First-principles data

Compound; Symmetry; Theory; Remark; Result
Ba2Ag2S2Se; C2/m; LDA; -; reciprocal of the direction-averaged inverse hole effective mass 0.675 m0
TiPdGe; F-43m; GLLB-SC; -; reciprocal of the direction-averaged inverse hole effective mass 0.805 m0
Li2SiSSe2; Imm2; LDA; -; reciprocal of the direction-averaged inverse hole effective mass 0.745 m0
MgBiSe2Br; C2/m; PBEsol; doubtful; reciprocal of the direction-averaged inverse hole effective mass 0.941 m0
Ba2CaSe3 (barium calcium selenide); P-3m1; GLLB-SC; -; reciprocal of the direction-averaged inverse hole effective mass 0.601 m0
CdMg3Se2STe; Cm; PBEsol; doubtful; reciprocal of the direction-averaged inverse hole effective mass 0.416 m0
InGa2Al3Sb6 (indium gallium aluminum antimonide); Pmm2; SCAN; -; reciprocal of the direction-averaged inverse hole effective mass 0.097 m0
ordered Ga0.8Al0.2As; I-4m2; PBEsol; -; "reciprocal of the direction-averaged inverse hole effective mass 0.103 m0; arithmetic mean of the Voigt and Reuss shear moduli 42.41 GPa; Young's modulus (Voigt–Reuss–Hill average) 105.8 GPa; Hill-averaged Poisson ratio 0.247; Vickers hardness (empirical model) 6.404 GPa"
Zn4TaPN6; Cm; mBJ; -; reciprocal of the direction-averaged inverse hole effective mass 1.364 m0
SrGe2Se3; P-3m1; r2SCAN; -; reciprocal of the direction-averaged inverse hole effective mass 0.286 m0
BaCaPt2O6 (barium calcium platinum oxide); Amm2; PBEsol; -; "reciprocal of the direction-averaged inverse hole effective mass 1.899 m0; arithmetic mean of the Voigt and Reuss shear moduli 61.15 GPa; Young's modulus (Voigt–Reuss–Hill average) 161.8 GPa; ω_max(Γ) of the simulation cell 660.7 cm-1; excess enthalpy over a mechanical mixture of Cmcm CaPtO3 and Cmcm BaPtO3 30.07 meV atom⁻¹; Hill-averaged Poisson ratio 0.323"
BaSrHfPtO6; Cm; WC; doubtful; reciprocal of the direction-averaged inverse hole effective mass 1.997 m0
K2ScSbTeS3; Pm; HLE17; doubtful; reciprocal of the direction-averaged inverse hole effective mass 0.578 m0
RbSnAs (rubidium tin arsenide); R3m; PBEsol; -; "reciprocal of the direction-averaged inverse hole effective mass 0.231 m0; arithmetic mean of the Voigt and Reuss shear moduli 17.29 GPa; Young's modulus (Voigt–Reuss–Hill average) 42.94 GPa; c11 55.75 GPa; c12 17.55 GPa"
CsClF2; R-3m; LDA; doubtful; reciprocal of the direction-averaged inverse hole effective mass 4.102 m0
NaAg3TiS4; P-43m; PBEsol; -; "reciprocal of the direction-averaged inverse hole effective mass 0.660 m0; arithmetic mean of the Voigt and Reuss shear moduli 13.25 GPa; Young's modulus (Voigt–Reuss–Hill average) 35.86 GPa; c11 69.83 GPa; c12 26.09 GPa"
Pb2Sn2TeSSe2; Pm; HISS; -; reciprocal of the direction-averaged inverse hole effective mass 0.134 m0
MgHgSnPbP4; I-4; HSE06; -; "reciprocal of the direction-averaged inverse hole effective mass 0.157 m0; excess enthalpy over a mechanical mixture of I-4 MgHgSn2P4 and I-4 MgHgPb2P4 0.339 meV atom⁻¹"
Sr3PCl3; Pm-3m; BEEF-vdW; -; "reciprocal of the direction-averaged inverse hole effective mass 0.478 m0; arithmetic mean of the Voigt and Reuss shear moduli 21.94 GPa; Young's modulus (Voigt–Reuss–Hill average) 53.80 GPa; c11 77.48 GPa; c12 10.33 GPa"
RbHgGaF6 (rubidium mercury gallium fluoride); P312; PBEsol; doubtful; reciprocal of the direction-averaged inverse hole effective mass 5.964 m0
ScGa2AlN4 (scandium gallium aluminum nitride); I-4; LDA; -; reciprocal of the direction-averaged inverse hole effective mass 2.566 m0
KIrS2 (potassium iridium sulfide); P-3m1; PBEsol; -; "reciprocal of the direction-averaged inverse hole effective mass 0.909 m0; arithmetic mean of the Voigt and Reuss shear moduli 41.69 GPa; Young's modulus (Voigt–Reuss–Hill average) 106.2 GPa; c11 165.6 GPa; c12 59.48 GPa"
MgSnF6; C2/m; rev-vdW-DF2; doubtful; reciprocal of the direction-averaged inverse hole effective mass 4.802 m0
Y2Se2Te; Immm; r2SCAN; doubtful; reciprocal of the direction-averaged inverse hole effective mass 0.585 m0